[DFT-PBEsol] monoclinic In₂Ga₂Al₂PN₅ (C2): calculated Eg = 0.25 eV
[DFT-PBEsol] tetragonal ScRh₂Si (I4/mmm), neutral missing scandium atom (v_{Sc}), supercell of 32 atoms: electronic DOS in a window of about ±0.4 eV centered on the Fermi energy = 0.337 states/eV per atom
[hybrid DFT (HSE06)] Ca5Pd4Au (P4/mmm), (101) surface, 13.7 Å film (remark: doubtful: it includes the strain energy of another functional's geometry): surface energy γ = 1.11 J m-2
[hybrid DFT (HSE06)] Zn5Se3Te2 (R3m), (11-20) surface, 6.2 Å film: calculated Eg = 2.72 eV